Formula, Symmetry, Functional, Bulk modulus [GPa]
tetragonal niobium boride Nb2B, I4/mcm, DFT-r2SCAN, 229